First-principles data

C$_2$H$_4$(ads) → CH$_2$CH(ads) + H(ads) on the Cu(111) surface / optB88-vdW//rev-vdW-DF2 (remark: not checked against measurements) / reaction energy (each species adsorbed separately): 0.75 eV